| formula | case | theory | remark | result |
|---|---|---|---|---|
| oxygen-deficient Nd-doped rutile TiO2 (2 Ti-site Nd and 1 O vacancy in 8 f.u.) | lowest arrangement found, stress-free, space group P1, the ideal rutile cell's axes a ≤ b | PBEsol on r2SCAN+rVV10 geometries | not checked against measurements; the rutile cell is partly reconstructed | average Born effective charge of O along the a axis -2.42 e; bb component of the Born effective charge tensor averaged over O sites -2.50 e; mean O Born charge Z* parallel to the c axis -2.81 e |
| rutile TiO2 with 2 In for Ti and 1 O vacancy in 12 formula units | lowest arrangement found, stress-free, space group Pm, the ideal rutile cell's axes a ≤ b | PBEsol on r2SCAN+rVV10 geometries | not checked against measurements; the rutile cell can't hold a distortion that may lower it | average Born effective charge of O along the a axis -2.74 e; bb component of the Born effective charge tensor averaged over O sites -2.74 e; mean O Born charge Z* parallel to the c axis -3.14 e |
| Al-doped anatase TiO2 with 2 Al substituting for Ti and 1 oxygen vacancy per 12 formula units | lowest arrangement found, stress-free, space group C2/m, the ideal anatase cell's axes a ≤ b | PBEsol on r2SCAN+rVV10 geometries | not checked against measurements | average Born effective charge of O along the a axis -2.91 e; bb component of the Born effective charge tensor averaged over O sites -2.74 e; mean O Born charge Z* parallel to the c axis -2.68 e |
| rutile TiO2 supercell (8 formula units) with 1 Ge substituting for Ti | (001) film at 0% biaxial strain, space group C2/m, the ideal rutile cell's axes a ≤ b | PBEsol on r2SCAN+rVV10 geometries | not checked against measurements | average Born effective charge of O along the a axis -2.95 e; bb component of the Born effective charge tensor averaged over O sites -2.95 e; mean O Born charge Z* parallel to the c axis -3.56 e |
| B-doped anatase TiO2 with 2 B substituting for Ti and 1 oxygen vacancy per 8 formula units | lowest arrangement found, stress-free, space group P1, the ideal anatase cell's axes a ≤ b | PBEsol on r2SCAN+rVV10 geometries | not checked against measurements; the anatase cell is probably only metastable | average Born effective charge of O along the a axis -2.81 e; bb component of the Born effective charge tensor averaged over O sites -2.76 e; mean O Born charge Z* parallel to the c axis -2.19 e |
| rock-salt MgO with 4 Be for Mg in 16 formula units | one quasi-random cell, (111) film at -1% biaxial strain, space group P1, pseudocubic axes a ≤ b ≤ c | PBEsol on r2SCAN+rVV10 geometries | not checked against measurements; for one orientation of the dopants | average Born effective charge of O along the a axis -1.94 e; bb component of the Born effective charge tensor averaged over O sites -1.95 e; mean O Born charge Z* parallel to the c axis -1.94 e |
| rutile TiO2 with 2 Al for Ti and 1 O vacancy in 16 formula units | lowest arrangement found, (101) film strained 50% of the way to the lattice of IrO2, space group Cm, the ideal rutile cell's axes | PBEsol on r2SCAN+rVV10 geometries | not checked against measurements; the rutile cell can't hold a distortion that may lower it; functionals give different space groups; for one orientation of the dopants | average Born effective charge of O along the a axis -2.77 e; bb component of the Born effective charge tensor averaged over O sites -2.72 e; mean O Born charge Z* parallel to the c axis -3.44 e |
| KNbO3 in its perovskite form | (001) film at +2% biaxial strain, space group Amm2, pseudocubic axes a ≤ b | PBEsol on r2SCAN+rVV10 geometries | not checked against measurements | average Born effective charge of O along the a axis -2.70 e; bb component of the Born effective charge tensor averaged over O sites -2.70 e; mean O Born charge Z* parallel to the c axis -3.27 e |
| a (001) superlattice of rutile TiO2 and GeO2 | 7 and 1 cation planes in turn, stress-free, space group C2/m, the ideal rutile cell's axes a ≤ b | PBEsol on r2SCAN+rVV10 geometries | not checked against measurements | average Born effective charge of O along the a axis -2.97 e; bb component of the Born effective charge tensor averaged over O sites -2.97 e; mean O Born charge Z* parallel to the c axis -3.56 e |
| anatase TiO2 with 2 Te for Ti in 8 formula units | one quasi-random cell, stress-free, space group P-1, the ideal anatase cell's axes a ≤ b | PBEsol on r2SCAN+rVV10 geometries | not checked against measurements | average Born effective charge of O along the a axis -2.62 e; bb component of the Born effective charge tensor averaged over O sites -2.87 e; mean O Born charge Z* parallel to the c axis -2.91 e |
| SrHfO3 in its perovskite form | (001) film at -3% biaxial strain, space group I4/mcm, pseudocubic axes a ≤ b | PBEsol on r2SCAN+rVV10 geometries | not checked against measurements | average Born effective charge of O along the a axis -2.72 e; bb component of the Born effective charge tensor averaged over O sites -2.72 e; mean O Born charge Z* parallel to the c axis -2.78 e |
| perovskite BaTiO3 with 2 interstitial H and 1 Ba vacancy in 8 formula units | lowest arrangement found, stress-free, space group P1, pseudocubic axes a ≤ b ≤ c | PBEsol on r2SCAN+rVV10 geometries | not checked against measurements | average Born effective charge of O along the a axis -3.00 e; bb component of the Born effective charge tensor averaged over O sites -2.76 e; mean O Born charge Z* parallel to the c axis -2.73 e; average Born effective charge of H along the a axis 0.38 e; bb component of the Born effective charge tensor averaged over H sites 0.45 e; mean H Born charge Z* parallel to the c axis 0.47 e |
| Bi-doped anatase TiO2 with 2 Bi substituting for Ti and 1 oxygen vacancy per 16 formula units | lowest arrangement found, stress-free, space group P-1, the ideal anatase cell's axes a ≤ b | PBEsol on r2SCAN+rVV10 geometries | not checked against measurements; the anatase cell is partly reconstructed | average Born effective charge of O along the a axis -3.01 e; bb component of the Born effective charge tensor averaged over O sites -3.13 e; mean O Born charge Z* parallel to the c axis -2.79 e |
| a (110) superlattice of rock-salt MgO and BeO | 5 and 1 cation planes in turn, stress-free, space group Pm, pseudocubic axes a ≤ b | PBEsol on r2SCAN+rVV10 geometries | not checked against measurements | average Born effective charge of O along the a axis -1.95 e; bb component of the Born effective charge tensor averaged over O sites -1.95 e; mean O Born charge Z* parallel to the c axis -1.94 e |
| a (111) superlattice of perovskite SrTiO3 and CaZrO3 | 3 and 1 cation planes in turn, stress-free, space group R3, pseudocubic axes a ≤ b ≤ c | PBEsol on r2SCAN+rVV10 geometries | not checked against measurements | average Born effective charge of O along the a axis -3.01 e; bb component of the Born effective charge tensor averaged over O sites -3.01 e; mean O Born charge Z* parallel to the c axis -3.01 e |
| periodic anatase TiO2/SiO2 (100) heterostructure | 1 and 1 cation planes in turn, stress-free, space group P21/m, the ideal anatase cell's axes | PBEsol on r2SCAN+rVV10 geometries | not checked against measurements | average Born effective charge of O along the a axis -2.32 e; bb component of the Born effective charge tensor averaged over O sites -2.43 e; mean O Born charge Z* parallel to the c axis -2.10 e |
| perovskite SrHfO3 with 1 Sr for Hf and 1 O vacancy in 8 formula units | lowest arrangement found, stress-free, space group P1, pseudocubic axes a ≤ b ≤ c | PBEsol on r2SCAN+rVV10 geometries | not checked against measurements | average Born effective charge of O along the a axis -2.60 e; bb component of the Born effective charge tensor averaged over O sites -2.64 e; mean O Born charge Z* parallel to the c axis -2.64 e |
| rutile (110) TiO2/SnO2 SL | 2 and 2 cation planes in turn, stress-free, space group P-1, the ideal rutile cell's axes a ≤ b | PBEsol on r2SCAN+rVV10 geometries | not checked against measurements | average Born effective charge of O along the a axis -2.39 e; bb component of the Born effective charge tensor averaged over O sites -2.36 e; mean O Born charge Z* parallel to the c axis -2.87 e |
| Al-doped rutile TiO2 with 1 Al replacing Ti and 1 interstitial H per 8 formula units | lowest arrangement found, (110) film clamped to the lattice of MoO2, space group P1, the ideal rutile cell's axes a ≤ b | PBEsol on r2SCAN+rVV10 geometries | not checked against measurements | average Born effective charge of O along the a axis -2.47 e; bb component of the Born effective charge tensor averaged over O sites -2.58 e; mean O Born charge Z* parallel to the c axis -3.26 e; average Born effective charge of H along the a axis 0.67 e; bb component of the Born effective charge tensor averaged over H sites 0.71 e; mean H Born charge Z* parallel to the c axis 0.47 e |
| CaTiO3 in its perovskite form | (001) film at +3% biaxial strain, space group Pmn21, pseudocubic axes a ≤ b | PBEsol on r2SCAN+rVV10 geometries | not checked against measurements | average Born effective charge of O along the a axis -2.76 e; bb component of the Born effective charge tensor averaged over O sites -2.76 e; mean O Born charge Z* parallel to the c axis -3.05 e |
| perovskite LaScO3 | (001) film at -2% biaxial strain, space group P21/m, pseudocubic axes a ≤ b | PBEsol on r2SCAN+rVV10 geometries | not checked against measurements | average Born effective charge of O along the a axis -2.81 e; bb component of the Born effective charge tensor averaged over O sites -2.69 e; mean O Born charge Z* parallel to the c axis -2.77 e |